Calculated properties

Ni4MnCe (No. 216) by r2SCAN meta-GGA -> unscreened plasma energy of free electrons 1.93 eV, lowest plasmon 10.26 eV, plasmonic quality −ε1/ε2 at 633 nm 0.20, sunlight absorbed by an opaque piece 37 %, daylight through a 10 nm film 17 %, mean interband ε2 from 800 to 2500 nm 52
Zn2RhMn (No. 225) by r2SCAN meta-GGA -> unscreened plasma energy of free electrons 4.54 eV, lowest plasmon 14.06 eV, plasmonic quality −ε1/ε2 at 633 nm 0.05, sunlight absorbed by an opaque piece 41 %, daylight through a 10 nm film 21 %, mean interband ε2 from 800 to 2500 nm 28
La3CeNd2N6 (C2/m) by r2SCAN meta-GGA -> unscreened plasma energy of free electrons 2.71 eV, least unscreened plasma energy over polarisations 2.63 eV, lowest plasmon 12.17 eV, sunlight absorbed by an opaque piece 71 %, daylight through a 10 nm film 58 %, width of hyperbolic range 0.00 eV
Ba3Ag2In4 (C2/m) by r2SCAN meta-GGA -> unscreened plasma energy of free electrons 2.41 eV, least unscreened plasma energy over polarisations 1.93 eV, lowest plasmon 9.43 eV, plasmonic quality −ε1/ε2 at 633 nm 0.31, sunlight absorbed by an opaque piece 43 %, daylight through a 10 nm film 34 %
GaSc2S4 (No. 227) by r2SCAN meta-GGA -> unscreened plasma energy of free electrons 2.36 eV, lowest plasmon 1.48 eV, width of clear window above plasmon 0.00 eV, sunlight absorbed by an opaque piece 73 %, daylight through a 10 nm film 87 %, mean interband ε2 from 800 to 2500 nm 4.8
La4PS3 (No. 221) by r2SCAN+rVV10 -> unscreened plasma energy of free electrons 4.86 eV, lowest plasmon 1.91 eV, width of clear window above plasmon 0.00 eV, sunlight absorbed by an opaque piece 48 %, daylight through a 10 nm film 76 %, mean interband ε2 from 800 to 2500 nm 2.1
PdRhMo (No. 107) by r2SCAN meta-GGA -> unscreened plasma energy of free electrons 6.46 eV, least unscreened plasma energy over polarisations 4.61 eV, lowest plasmon 9.96 eV, plasmonic quality −ε1/ε2 at 633 nm 0.36, sunlight absorbed by an opaque piece 28 %, daylight through a 10 nm film 12 %
Au2IrSc5 (No. 55) by r2SCAN meta-GGA -> unscreened plasma energy of free electrons 2.26 eV, least unscreened plasma energy over polarisations 1.53 eV, lowest plasmon 12.59 eV, sunlight absorbed by an opaque piece 48 %, daylight through a 10 nm film 31 %, width of hyperbolic range 0.00 eV
Zn5ScLa4 (No. 123) by r2SCAN meta-GGA -> unscreened plasma energy of free electrons 3.32 eV, least unscreened plasma energy over polarisations 1.88 eV, lowest plasmon 11.95 eV, plasmonic quality −ε1/ε2 at 633 nm 0.27, sunlight absorbed by an opaque piece 37 %, daylight through a 10 nm film 23 %
V8Mo4Cr (C2/m) by r2SCAN meta-GGA -> unscreened plasma energy of free electrons 4.77 eV, least unscreened plasma energy over polarisations 4.37 eV, lowest plasmon 10.88 eV, plasmonic quality −ε1/ε2 at 633 nm 0.05, sunlight absorbed by an opaque piece 33 %, daylight through a 10 nm film 15 %
BiPu3H3 (No. 223) by r2SCAN meta-GGA -> unscreened plasma energy of free electrons 1.35 eV, sunlight absorbed by an opaque piece 60 %, daylight through a 10 nm film 51 %, mean interband ε2 from 800 to 2500 nm 19
InZn2Ca2 (No. 12) by r2SCAN meta-GGA -> unscreened plasma energy of free electrons 3.75 eV, least unscreened plasma energy over polarisations 2.96 eV, lowest plasmon 10.92 eV, plasmonic quality −ε1/ε2 at 633 nm 0.61, sunlight absorbed by an opaque piece 35 %, daylight through a 10 nm film 33 %
Zr3NiGa3 (C2/m) by r2SCAN meta-GGA -> unscreened plasma energy of free electrons 2.58 eV, least unscreened plasma energy over polarisations 2.00 eV, lowest plasmon 15.92 eV, sunlight absorbed by an opaque piece 47 %, daylight through a 10 nm film 31 %, width of hyperbolic range 0.00 eV
BaAg2GaAl (Imm2) by r2SCAN meta-GGA -> unscreened plasma energy of free electrons 4.30 eV, least unscreened plasma energy over polarisations 4.08 eV, lowest plasmon 9.85 eV, plasmonic quality −ε1/ε2 at 633 nm 0.48, sunlight absorbed by an opaque piece 40 %, daylight through a 10 nm film 25 %
La3CSe2 (No. 15) by r2SCAN+rVV10 -> unscreened plasma energy of free electrons 3.16 eV, least unscreened plasma energy over polarisations 2.90 eV, lowest plasmon 1.17 eV, width of clear window above plasmon 0.06 eV, sunlight absorbed by an opaque piece 68 %, daylight through a 10 nm film 55 %
Pt7La3Si4 (No. 12) by r2SCAN meta-GGA -> unscreened plasma energy of free electrons 2.76 eV, least unscreened plasma energy over polarisations 2.27 eV, lowest plasmon 15.14 eV, sunlight absorbed by an opaque piece 47 %, daylight through a 10 nm film 24 %, width of hyperbolic range 0.00 eV
La5SbTe4 (No. 139) by r2SCAN+rVV10 -> unscreened plasma energy of free electrons 4.33 eV, least unscreened plasma energy over polarisations 4.01 eV, lowest plasmon 10.63 eV, sunlight absorbed by an opaque piece 58 %, daylight through a 10 nm film 64 %, width of hyperbolic range 0.00 eV
Ga3RuNi2 (No. 123) by r2SCAN meta-GGA -> unscreened plasma energy of free electrons 5.36 eV, least unscreened plasma energy over polarisations 3.84 eV, lowest plasmon 19.24 eV, plasmonic quality −ε1/ε2 at 633 nm 0.16, sunlight absorbed by an opaque piece 43 %, daylight through a 10 nm film 33 %
GaHfMg (No. 194) by r2SCAN meta-GGA -> unscreened plasma energy of free electrons 3.67 eV, least unscreened plasma energy over polarisations 2.47 eV, lowest plasmon 15.13 eV, sunlight absorbed by an opaque piece 45 %, daylight through a 10 nm film 20 %, width of hyperbolic range 0.00 eV
SnRh6Ba2As (No. 148) by r2SCAN meta-GGA -> unscreened plasma energy of free electrons 2.51 eV, least unscreened plasma energy over polarisations 1.70 eV, lowest plasmon 10.60 eV, plasmonic quality −ε1/ε2 at 633 nm 0.06, sunlight absorbed by an opaque piece 43 %, daylight through a 10 nm film 23 %
Zn3AuCa2Ge4 (No. 115) by r2SCAN meta-GGA -> unscreened plasma energy of free electrons 4.54 eV, least unscreened plasma energy over polarisations 2.58 eV, lowest plasmon 14.19 eV, sunlight absorbed by an opaque piece 40 %, daylight through a 10 nm film 24 %, width of hyperbolic range 0.27 eV
InZnTiHf (No. 99) by r2SCAN meta-GGA -> unscreened plasma energy of free electrons 3.82 eV, least unscreened plasma energy over polarisations 2.73 eV, lowest plasmon 14.33 eV, sunlight absorbed by an opaque piece 44 %, daylight through a 10 nm film 27 %, width of hyperbolic range 0.00 eV
Ni2As (P4/nmm) by r2SCAN meta-GGA -> unscreened plasma energy of free electrons 5.06 eV, least unscreened plasma energy over polarisations 4.63 eV, lowest plasmon 18.56 eV, plasmonic quality −ε1/ε2 at 633 nm 0.23, sunlight absorbed by an opaque piece 41 %, daylight through a 10 nm film 30 %
GaPd6Mg12 (No. 148) by r2SCAN meta-GGA -> unscreened plasma energy of free electrons 4.62 eV, least unscreened plasma energy over polarisations 4.50 eV, lowest plasmon 10.83 eV, plasmonic quality −ε1/ε2 at 633 nm 1.1, sunlight absorbed by an opaque piece 25 %, daylight through a 10 nm film 35 %
GaPt2 (No. 62) by r2SCAN meta-GGA -> unscreened plasma energy of free electrons 4.09 eV, least unscreened plasma energy over polarisations 3.11 eV, lowest plasmon 21.07 eV, plasmonic quality −ε1/ε2 at 633 nm 0.23, sunlight absorbed by an opaque piece 40 %, daylight through a 10 nm film 23 %
ZnCu3Pd2 (No. 12) by r2SCAN meta-GGA -> unscreened plasma energy of free electrons 6.03 eV, least unscreened plasma energy over polarisations 5.35 eV, plasmonic quality −ε1/ε2 at 633 nm 0.73, sunlight absorbed by an opaque piece 29 %, daylight through a 10 nm film 32 %, width of hyperbolic range 0.00 eV
AlMnCr4 (No. 123) by r2SCAN meta-GGA -> unscreened plasma energy of free electrons 2.62 eV, least unscreened plasma energy over polarisations 2.40 eV, lowest plasmon 16.10 eV, sunlight absorbed by an opaque piece 50 %, daylight through a 10 nm film 23 %, width of hyperbolic range 0.00 eV
ZnAu2CuSc4 (No. 166) by r2SCAN meta-GGA -> unscreened plasma energy of free electrons 4.29 eV, least unscreened plasma energy over polarisations 4.19 eV, lowest plasmon 12.49 eV, plasmonic quality −ε1/ε2 at 633 nm 0.14, sunlight absorbed by an opaque piece 45 %, daylight through a 10 nm film 50 %
Pt6Pd6La (No. 71) by r2SCAN meta-GGA -> unscreened plasma energy of free electrons 3.72 eV, least unscreened plasma energy over polarisations 3.36 eV, lowest plasmon 23.16 eV, plasmonic quality −ε1/ε2 at 633 nm 0.47, sunlight absorbed by an opaque piece 31 %, daylight through a 10 nm film 23 %
Hf8C3N3S2 (No. 164) by r2SCAN meta-GGA -> unscreened plasma energy of free electrons 3.11 eV, least unscreened plasma energy over polarisations 2.57 eV, lowest plasmon 22.03 eV, plasmonic quality −ε1/ε2 at 633 nm 0.36, sunlight absorbed by an opaque piece 40 %, daylight through a 10 nm film 27 %
Y5Sb4S (No. 71) by r2SCAN+rVV10 -> unscreened plasma energy of free electrons 3.08 eV, least unscreened plasma energy over polarisations 2.64 eV, lowest plasmon 0.87 eV, width of clear window above plasmon 0.00 eV, sunlight absorbed by an opaque piece 62 %, daylight through a 10 nm film 37 %
Y3SbAs2 (No. 71) by r2SCAN+rVV10 -> unscreened plasma energy of free electrons 2.05 eV, least unscreened plasma energy over polarisations 1.96 eV, lowest plasmon 15.93 eV, sunlight absorbed by an opaque piece 62 %, daylight through a 10 nm film 38 %, width of hyperbolic range 0.00 eV